DFT results

PBE run on ordered W0.5Mo0.5Se3 (space group #123) finished: density of states within about 0.2 eV of the Fermi energy = 0.782 states/eV per atom
PBE run on ordered Zr0.5Ti0.5Si (space group #47) finished: density of states within about 0.2 eV of the Fermi energy = 0.535 states/eV per atom, average vF = 4.339 10⁵ m/s
PBE run on HfFeGe (space group #189) finished: density of states within about 0.2 eV of the Fermi energy = 0.570 states/eV per atom
PBE run on FeNiTe2 (space group P-3m1) finished: density of states within about 0.2 eV of the Fermi energy = 0.937 states/eV per atom, average vF = 3.017 10⁵ m/s
PBEsol run on HfSnSe4 (space group P-4m2), at 2 GPa finished: density of states within about 0.2 eV of the Fermi energy = 0.196 states/eV per atom
rev-vdW-DF2 run on OsRuB4 (space group #25), -2% biaxial strain in the (001) plane finished: density of states within about 0.2 eV of the Fermi energy = 0.213 states/eV per atom
revPBE+D3(BJ) run on LaAgZn (space group P-6m2), +2% uniaxial strain along [11-20] finished: density of states within about 0.2 eV of the Fermi energy = 0.586 states/eV per atom, total energy per atom referenced to zero strain = 3.013 meV atom⁻¹, uniaxial stress (tension positive) = 1.887 GPa
optB88-vdW run on Na6GeTe (space group #187) finished: density of states within about 0.2 eV of the Fermi energy = 0.246 states/eV per atom
rSCAN run on AuSn8Sb (space group C222) finished: density of states within about 0.2 eV of the Fermi energy = 0.452 states/eV per atom
WC run on rock-salt ScN (space group Fm-3m) finished: density of states within about 0.2 eV of the Fermi energy = 0.026 states/eV per atom
PBEsol+D3(BJ) run on CuSe (space group #194), started as NiAs type finished: density of states within about 0.2 eV of the Fermi energy = 0.593 states/eV per atom, average vF = 5.735 10⁵ m/s
PBE run on ordered ZrGe0.75Sn0.25 (space group #156), +2.4% biaxial strain in the (0001) plane finished: density of states within about 0.2 eV of the Fermi energy = 0.699 states/eV per atom
PBEsol run on BaCoFeAs2 (space group I-4m2) finished: density of states within about 0.2 eV of the Fermi energy = 0.561 states/eV per atom
WC run on LiSc2Ga2 (space group P4/mbm), -2.4% biaxial strain in the (100) plane finished: density of states within about 0.2 eV of the Fermi energy = 0.779 states/eV per atom
PBE+D3(BJ) run on InGa3N3Sb (space group #25), +0.8% uniaxial strain along [100] finished: density of states within about 0.2 eV of the Fermi energy = 0.135 states/eV per atom
PBEsol run on Ru3C (space group #63), at 6 GPa finished: density of states within about 0.2 eV of the Fermi energy = 0.925 states/eV per atom
r2SCAN run on NiSi (space group #59), +2.4% uniaxial strain along [010] finished: density of states within about 0.2 eV of the Fermi energy = 0.253 states/eV per atom, average vF = 5.876 10⁵ m/s, total energy per atom referenced to zero strain = 1.681 meV atom⁻¹, uniaxial stress (tension positive) = 1.951 GPa
PBEsol run on rutile PtO2 finished: density of states within about 0.2 eV of the Fermi energy = 0.512 states/eV per atom
PBE run on MoVC2 (space group R-3m) finished: density of states within about 0.2 eV of the Fermi energy = 0.556 states/eV per atom, average vF = 5.177 10⁵ m/s
PBEsol run on Ti4AlC2As (space group #187), +2% uniaxial strain along [1-100] finished: density of states within about 0.2 eV of the Fermi energy = 0.515 states/eV per atom, total energy per atom referenced to zero strain = 2.886 meV atom⁻¹, uniaxial stress (tension positive) = 3.257 GPa
TPSS run on TiTaC2 (space group #123) finished: density of states within about 0.2 eV of the Fermi energy = 0.299 states/eV per atom, average vF = 6.941 10⁵ m/s
LAK run on CdGeNBi (space group #156) finished: density of states within about 0.2 eV of the Fermi energy = 0.107 states/eV per atom
PBE run on Ti3NbN4 (space group #65), on the lattice of Zr3NbN4 finished: density of states within about 0.2 eV of the Fermi energy = 0.552 states/eV per atom
r2SCAN run on La2FeScO6 (space group #123), on the lattice of La2FeAlO6 finished: density of states within about 0.2 eV of the Fermi energy = 0.257 states/eV per atom, spin polarisation in the vicinity of the Fermi level = -76.57 %, max. atomic spin moment ms = 1.917 μ_B
LDA run on Ag2Hg (space group #139) finished: density of states within about 0.2 eV of the Fermi energy = 0.289 states/eV per atom, average vF = 11.73 10⁵ m/s
PBEsol run on MoSi2-type Au2Al (space group I4/mmm) finished: density of states within about 0.2 eV of the Fermi energy = 0.235 states/eV per atom, average vF = 11.59 10⁵ m/s
PBEsol run on Fe5Co4Pd (space group P4/m), -0.8% uniaxial strain along [110] finished: density of states within about 0.2 eV of the Fermi energy = 0.943 states/eV per atom, spin polarisation in the vicinity of the Fermi level = -69.82 %, max. atomic spin moment ms = 2.743 μ_B, total energy per atom referenced to zero strain = 0.050 meV atom⁻¹, uniaxial stress (tension positive) = -0.310 GPa
AM05 run on HfNbSe4 (space group #10) finished: density of states within about 0.2 eV of the Fermi energy = 0.434 states/eV per atom
PBEsol run on Ge5C3 (space group Cm), -1.5% biaxial strain in the (001) plane finished: density of states within about 0.2 eV of the Fermi energy = 0.141 states/eV per atom, avg. in-plane stress (+ = tension) = -2.409 GPa
AM05 run on TaN (space group #194) finished: density of states within about 0.2 eV of the Fermi energy = 0.249 states/eV per atom, average vF = 4.954 10⁵ m/s
r2SCAN run on BaPt5 (space group #191), +1.5% biaxial strain in the (0001) plane, other dimensions held finished: density of states within about 0.2 eV of the Fermi energy = 0.605 states/eV per atom, total energy per atom referenced to zero strain = 8.205 meV atom⁻¹, avg. in-plane stress (+ = tension) = 4.458 GPa
r²SCAN+D3(BJ) run on Sr2CuO2Br2 (space group #139), +2.25% uniaxial strain along [001], other dimensions held finished: density of states within about 0.2 eV of the Fermi energy = 0.120 states/eV per atom, total energy per atom referenced to zero strain = 0.632 meV atom⁻¹, uniaxial stress (tension positive) = 0.566 GPa